First-principles data

rev-vdW-DF2 run on W2S3Se (No. 164) finished: volume = 18.7 Å³ per atom